DFT results

We ran r2SCAN on Zr5As4 in #193 and found that its mean atomic volume is 18.9 Å³/atom.